{"formula": "AgBiF₄", "sg": "P4/mmm", "xc": "r²SCAN", "strongest infrared line wavenumber [1/cm]": 98, "highest infrared intensity among the vibrational modes [km/mol]": 978, "infrared intensity sum [km/mol]": 1921, "highest polar LO phonon frequency [1/cm]": 369}
{"formula": "Sr2DyNbO6", "sg": "P21/c", "xc": "r²SCAN", "strongest infrared line wavenumber [1/cm]": 499, "highest infrared intensity among the vibrational modes [km/mol]": 1318, "infrared intensity sum [km/mol]": 12265, "highest polar LO phonon frequency [1/cm]": 703}